Simulation summary

At the PBEsol level, the (10-11) surface of Pd2CuSn4 (space group R-3m) (11.0 Å film) (remark: doubtful) shows an electronic density of states near the Fermi level (within about 0.2 eV) of 0.351 states/eV per atom.

At the PET-OMat-S (machine-learned potential) level, Ca on the Yb site ($\mathrm{Ca_{Yb}}$) in Ga$_{4}$YbMg (space group P-6m2) (1 in 6) shows a substitutional energy of 0.1 eV.

According to PBEsol, the (101) surface of TlSe-type TlInTe2 (space group I4/mcm) (8.1 Å film) has an ionization potential of 4.8 eV.

At the mBEEF level, a neutral In vacancy ($\mathrm{V_{In}}$) (site 2 of 3) in GaIn$_{3}$ScN$_{5}$ (space group R3m) (30-atom cell) shows a M$_{tot}$ per cell of 2.999 μB and a maximum spin magnetic moment on a single atom of 0.626 μB.

According to LDA, Ge on the Si site ($\mathrm{Ge_{Si}}$) in Co$_{3}$Sc$_{2}$Si (space group P6$_{3}$/mmc) (1 in 6) has an electronic density of states near the Fermi level (within about 0.4 eV) of 1.010 states/eV per atom.

According to r2SCAN, Se substituting for Ge in zinc-blende SiGe (space group F-43m) (1 in 27) has a calculated highest occupied to lowest unoccupied eigenvalue gap of 0.000 eV.

At the B3LYP level, Sb on the As site ($\mathrm{Sb_{As}}$) in Al$_{4}$P$_{3}$As (space group P3m1) (1 in 4) shows a calculated largest energy gap near the Fermi level of 2.493 eV and a calculated highest occupied to lowest unoccupied eigenvalue gap of 2.493 eV.

At the HSE06 level, CdZn$_{5}$S$_{5}$Se (space group P2) shows an average volume per atom of 21 Å3/atom.

According to r2SCAN, Ir2O2F3 (space group C2/c) has an E$_{f}$ of -1.3 eV per atom.

At the r2SCAN+rVV10 level, a Ta$_{2}$Mn$_{2}$O$_{7}$(110) slab (space group C2/m) (10.5 Å film) (remark: not the ground state) shows an ionization potential of 6.0 eV.

According to HISS, Sc on the Sr site ($\mathrm{Sc_{Sr}}$) in MgSrSi (space group Pnma) (1 in 16) (remark: doubtful) has a M$_{tot}$ per cell of 1 μB.

At the r2SCAN level, a neutral Ti vacancy ($\mathrm{V_{Ti}}$) in Pd$_{3}$Ti (space group I4/mmm) (32-atom cell, Pd-rich) shows a ΔE$_{f}$ of 1.3 eV.

According to r2SCAN, an iridium sesquisulfide(010) slab (space group Pbcn) (6.0 Å film) has a mean nearest-neighbour distance of 2.292 angstrom, a slab thickness d between the centres of the outermost atoms of 5.376 angstrom and a separation of the closest pair of atoms of 2.252 angstrom.

According to PBEsol, a CoIr$_{2}$Ge$_{4}$(001) slab (space group C2/m) (11.1 Å film) has an electronic density of states near the Fermi level (within about 0.2 eV) of 0.505 states/eV per atom.

At the HSE06 level, the (311) facet of purple gold (AuAl$_{2}$) (12.7 Å film) (remark: doubtful: it includes the strain energy of another functional's geometry) shows a surface energy per unit area of 1.6 J/m2.

At the M05-2X level, ZrHf$_{2}$S$_{4}$Se$_{2}$ (space group P-3m1) shows a calculated largest energy gap near the Fermi level of 3.220 eV and a calculated highest occupied to lowest unoccupied eigenvalue gap of 3.220 eV.